Computed values

| Formula | Case | Method | Remark | Result |
|---|---|---|---|---|
| methylated amorphous SiO2 (a model of SiOCH), with 2.8 Si-CH3 and 1.4 OH per nm² | reaction O-H* + Al(iBu)3 → O-Al(iBu)2* + isobutane (Al(iBu)3 = triisobutylaluminium) at a full inhibitor layer of (dimethylamino)trimethylsilane (bound by SiMe3(NMe2) + H* → SiC3H9* + C2H7N; 0.7 per nm²), 1.45 nm² cell, gas at 10 Pa | transition-state theory on rev-vdW-DF2//r2SCAN+rVV10 | not checked against measurements; one patch of a glass that a learned potential made; the slab may have a lower form; with estimated vibrations | log10(r_net / s⁻¹) per site at 150 °C, competing reactions neglected -12.4; log10(r_net / s⁻¹) per site at 250 °C, competing reactions neglected -10.8; log10(r_net / s⁻¹) per site at 350 °C, competing reactions neglected -9.6 |
| bare amorphous HfO2 | reaction Mo(CO)6 → Mo(CO)5* + CO, 1.19 nm² cell, gas at 10 Pa | transition-state theory on optB88-vdW//r2SCAN+rVV10 | r2SCAN+rVV10 missed its lab check on sticking probabilities; one patch of a glass that a learned potential made | log10(r_net / s⁻¹) per site at 150 °C, competing reactions neglected 0.3; log10(r_net / s⁻¹) per site at 250 °C, competing reactions neglected 0.1; log10(r_net / s⁻¹) per site at 350 °C, competing reactions neglected -0.1; log10(r_net / s⁻¹) per site at 450 °C, competing reactions neglected -0.2 |